{"formula": "zinc oxide (ZnO)", "case": "As replacing O (As_O), charge 0, spin 1/2, about Cs symmetry, nucleus: Zn with 3 O at 1.95 to 1.97 Å and 1 As at 2.33 Å, 2.33 Å from the atom with the most spin, mean of 2 alike", "xc": "PBEsol on HSE06 geometries", "quadrupole coupling eQVzz/h of ⁶⁷Zn [MHz]": 14.5, "net spin on the atom (in its Voronoi cell) [electrons]": 0.049}